First-principles data

Within PBEsol, diffusion of the pair of substitutional S and a vacancy on Ti sites along the (131) twin boundary in C54 TiSi2 (with a the shortest axis and c the longest) (remark: not checked against measurements; may depend on the cell's width; the defect's lowest form includes an antisite, and might come apart) is found to have an energy change on moving the defect from bulk TiSi$_{2}$ to the boundary (negative if energetically favourable) of -1.77 eV.
Within PBEsol, diffusion of the interstitial N along the coincidence interface of C54 TiSi2(001) with N-terminated wurtzite AlN(000-1) (matched at 4:9 surface cells, rotated by 0.1°, AlN strained by 2.5% and 1.9%, with a the shortest axis and c the longest) (remark: the same calculation in r2SCAN missed its lab check; an idealized interface) is found to have an energy change on moving the defect from bulk TiSi$_{2}$ to the boundary (negative if energetically favourable) of -2.12 eV.